First-principles data

| Crystal | Case | Theory | Remark | ΔE_co-ads of the two molecules prior to reaction (negative means binding) [eV] | Energy of reaction between the separated reactants and the separated products [eV] | ΔE_rxn (separated reactants → adsorbed products, before desorption) [eV] | Desorption energy of the two gaseous products together [eV] |
|---|---|---|---|---|---|---|---|
| hydroxylated low-quartz SiO2(0001) with 9.7 geminal Si-OH per nm² | etch step (*O)2Si(OH)2 + HF(g) + HF(g) → (*O)2SiF(OH) + HF(g) + H2O(g) (HF replacing OH, with a second HF as the proton's relay), surface unit cell of 1.44 nm² | rev-vdW-DF2//r2SCAN+rVV10 | not checked against measurements | -0.90 | -0.07 | -1.21 | 1.15 |